{"formula": "gaseous AsBr2", "case": "name: arsenic dibromide", "xc": "CCSD(T)//ωB97X-D3(BJ)", "remark": "not checked against measurements", "first vertical ionization energy [eV]": 8.44, "AIE [eV]": 8.38, "vertical first electron affinity [eV]": 1.72}
{"formula": "gaseous WO2F", "case": "name: fluorodioxotungsten", "xc": "r2SCAN-D4//ωB97X-D3(BJ)", "remark": "not checked against measurements", "first vertical ionization energy [eV]": 10.36, "AIE [eV]": 9.72, "vertical first electron affinity [eV]": 2.17, "EA_adiab [eV]": 2.32, "anion vertical electron detachment energy (VEDE) [eV]": 2.44}
{"formula": "gaseous Ru(PhEt)(chd)", "case": "name: (1,3-cyclohexadiene)(ethylbenzene)ruthenium", "xc": "PBE0-D3(BJ)//ωB97X-D3(BJ)", "remark": "not checked against measurements", "first vertical ionization energy [eV]": 6.65, "AIE [eV]": 6.08}
{"formula": "gaseous HCl", "case": "name: hydrogen chloride", "xc": "B2GP-PLYP-D3(BJ)//ωB97X-D3(BJ)", "first vertical ionization energy [eV]": 12.62}
{"formula": "gaseous Rh(hfac)(CO)2", "case": "name: dicarbonyl(hexafluoroacetylacetonato)rhodium", "xc": "r2SCAN-D4//ωB97X-D3(BJ)", "remark": "not checked against measurements", "first vertical ionization energy [eV]": 9.01, "AIE [eV]": 8.90, "vertical first electron affinity [eV]": 1.50, "EA_adiab [eV]": 2.02, "anion vertical electron detachment energy (VEDE) [eV]": 2.22}
{"formula": "gaseous Si(NsBu2)", "case": "name: (di-sec-butylamido)silicon", "xc": "B2GP-PLYP-D3(BJ)//ωB97X-D3(BJ)", "remark": "not checked against measurements", "first vertical ionization energy [eV]": 5.98, "AIE [eV]": 5.73}
{"formula": "gaseous Cr(acac)", "case": "name: (acetylacetonato)chromium", "xc": "B2GP-PLYP-D3(BJ)//ωB97X-D3(BJ)", "remark": "not checked against measurements", "first vertical ionization energy [eV]": 6.13, "AIE [eV]": 5.59, "vertical first electron affinity [eV]": 0.22, "EA_adiab [eV]": 0.45, "anion vertical electron detachment energy (VEDE) [eV]": 0.68}
{"formula": "gaseous Hdmpd", "case": "name: 2,4-dimethyl-1,3-pentadiene", "xc": "ωB97M-V//ωB97X-D3(BJ)", "first vertical ionization energy [eV]": 8.33, "AIE [eV]": 7.82}
{"formula": "gaseous In(NH2)3", "case": "name: triamidoindium", "xc": "CCSD(T)//ωB97X-D3(BJ)", "remark": "not checked against measurements", "first vertical ionization energy [eV]": 9.12, "AIE [eV]": 8.46, "EA_adiab [eV]": 0.50, "anion vertical electron detachment energy (VEDE) [eV]": 1.30}
{"formula": "gaseous SiCl3(dmae)", "case": "name: trichloro(2-dimethylaminoethoxy)silane", "xc": "ωB97M-V//ωB97X-D3(BJ)", "remark": "not checked against measurements", "first vertical ionization energy [eV]": 8.71, "AIE [eV]": 7.77, "EA_adiab [eV]": 0.26, "anion vertical electron detachment energy (VEDE) [eV]": 2.25}
{"formula": "gaseous TaCl(OMe)", "case": "name: chloro(methoxo)tantalum", "xc": "ωB97M-V//ωB97X-D3(BJ)", "remark": "not checked against measurements; a ground state's spin is unsure; spin-contaminated", "first vertical ionization energy [eV]": 7.57, "AIE [eV]": 7.31, "vertical first electron affinity [eV]": 0.75, "EA_adiab [eV]": 0.84}
{"formula": "gaseous FeMe2", "case": "name: dimethyliron", "xc": "PBE0-D3(BJ)//ωB97X-D3(BJ)", "remark": "not checked against measurements", "first vertical ionization energy [eV]": 8.69, "AIE [eV]": 7.82, "vertical first electron affinity [eV]": 0.81, "EA_adiab [eV]": 0.86, "anion vertical electron detachment energy (VEDE) [eV]": 0.83}
{"formula": "gaseous SiFI3", "case": "name: fluorotriiodosilane", "xc": "B2GP-PLYP-D3(BJ)//ωB97X-D3(BJ)", "first vertical ionization energy [eV]": 9.44, "AIE [eV]": 9.34}
{"formula": "gaseous TiMe4", "case": "name: tetramethyltitanium", "xc": "PBE0-D3(BJ)//ωB97X-D3(BJ)", "remark": "not checked against measurements", "first vertical ionization energy [eV]": 9.20, "adiabatic ionization energy (rearranged cation) [eV]": 7.00, "vertical first electron affinity [eV]": 0.13, "EA_adiab [eV]": 0.65, "anion vertical electron detachment energy (VEDE) [eV]": 1.01}
{"formula": "gaseous BH2Et", "case": "name: ethylborane", "xc": "ωB97M-V//ωB97X-D3(BJ)", "first vertical ionization energy [eV]": 11.31, "AIE [eV]": 10.13}
{"formula": "gaseous B(OEt)", "case": "name: ethoxoboron", "xc": "CCSD(T)//ωB97X-D3(BJ)", "remark": "not checked against measurements", "first vertical ionization energy [eV]": 9.13, "AIE [eV]": 8.83, "adiabatic electron affinity (anion is a weakly bound complex of fragments) [eV]": 0.84, "anion VDE (anion is a weakly bound complex of fragments) [eV]": 2.72}
{"formula": "gaseous norbornadiene", "case": "name: bicyclo[2.2.1]hepta-2,5-diene", "xc": "PBE0-D3(BJ)//ωB97X-D3(BJ)", "first vertical ionization energy [eV]": 8.41, "AIE [eV]": 7.99}
{"formula": "gaseous NCl2", "case": "name: nitrogen dichloride", "xc": "PBE0-D3(BJ)//ωB97X-D3(BJ)", "remark": "not checked against measurements", "first vertical ionization energy [eV]": 10.32, "AIE [eV]": 10.10, "vertical first electron affinity [eV]": 1.49, "adiabatic electron affinity (anion is a weakly bound complex of fragments) [eV]": 2.03, "anion VDE (anion is a weakly bound complex of fragments) [eV]": 4.02}
{"formula": "gaseous Ru(CO)4", "case": "name: tetracarbonylruthenium", "xc": "ωB97M-V//ωB97X-D3(BJ)", "remark": "not checked against measurements", "first vertical ionization energy [eV]": 8.12, "AIE [eV]": 7.14, "vertical first electron affinity [eV]": 1.34, "EA_adiab [eV]": 1.70, "anion vertical electron detachment energy (VEDE) [eV]": 2.23}
{"formula": "gaseous VH", "case": "name: vanadium monohydride", "xc": "r2SCAN-D4//ωB97X-D3(BJ)", "remark": "not checked against measurements", "first vertical ionization energy [eV]": 7.26, "AIE [eV]": 7.25, "vertical first electron affinity [eV]": 0.42, "EA_adiab [eV]": 0.44, "anion vertical electron detachment energy (VEDE) [eV]": 0.46}
{"formula": "gaseous TaMe", "case": "name: methyltantalum", "xc": "ωB97M-V//ωB97X-D3(BJ)", "remark": "not checked against measurements", "first vertical ionization energy [eV]": 7.02, "AIE [eV]": 7.00, "vertical first electron affinity [eV]": 0.40, "EA_adiab [eV]": 0.49, "anion vertical electron detachment energy (VEDE) [eV]": 0.55}
{"formula": "gaseous B(vinyl)3", "case": "name: trivinylborane", "xc": "CCSD(T)//ωB97X-D3(BJ)", "remark": "not checked against measurements", "first vertical ionization energy [eV]": 10.03, "AIE [eV]": 9.21, "vertical first electron affinity [eV]": 0.38, "EA_adiab [eV]": 0.62, "anion vertical electron detachment energy (VEDE) [eV]": 0.60}
{"formula": "gaseous Mo(iPrCp)H2", "case": "name: dihydrido(isopropylcyclopentadienyl)molybdenum", "xc": "B2GP-PLYP-D3(BJ)//ωB97X-D3(BJ)", "remark": "not checked against measurements", "first vertical ionization energy [eV]": 7.48, "adiabatic ionization energy (rearranged cation) [eV]": 6.27, "vertical first electron affinity [eV]": 0.69}
{"formula": "gaseous SnCl2(OtBu)", "case": "name: (tert-butoxo)dichlorotin", "xc": "ωB97M-V//ωB97X-D3(BJ)", "remark": "not checked against measurements", "first vertical ionization energy [eV]": 8.98, "vertical first electron affinity [eV]": 2.89, "EA_adiab [eV]": 3.77, "anion vertical electron detachment energy (VEDE) [eV]": 4.41}